First-principles data

Formula, System, Functional, Remark, Result
clean Si(111)-2×2 with adatoms, "band of the Si-H stretch of SiH bonded to four Si (one mode per cell) at the reacting site after the step PH3(g) → PH2* + H* (at an adatom and the nearest rest atom (bare Si and bare Si)), lateral cell size 1.5 nm²", r2SCAN+rVV10, the product may have lower forms, harmonic vibrational frequency 2127 cm⁻¹; Morse estimate of the anharmonic vibrational wave number 2044 cm⁻¹; harmonic wavenumber after deuteration (H → D) 1532 cm⁻¹
alpha-cristobalite SiO2 (101) surface carrying 4.9 × 10¹⁴ single silanols/cm², "band of the bend of CH bonded to two C and Hf (mixed with the C-C stretch of CH bonded to two C and Hf; the 4th highest in wavenumber of 6 such; 2 modes per cell) at the reacting site after the step O-H* + HfCp(NMe2)3 → O-Hf(C5H5)(NMe2)2* + HNMe2, lateral cell size 1.6 nm²", DFT (PBEsol), such values missed their lab check in r2SCAN+rVV10; the product may have lower forms, intensity-weighted ⟨ν̃_harm⟩ 1007 cm⁻¹
β-Si3N4(0001) with 6.0 NH2/nm² and 6.0 NH/nm², "band of the antisymmetric N-H stretch of weakly hydrogen-bonded NH2 bonded to Si (4 modes per cell) at the reacting site before the step N-MoF5* + N2H4 → N-MoF4(NHNH2)* + HF (earlier: MoF6 binds at N-H and loses F as HF; one surface proton had also moved), lateral cell size 1.5 nm²", DFT (PBEsol), such values missed their lab check in r2SCAN+rVV10, intensity-weighted ⟨ν̃_harm⟩ 3514 cm⁻¹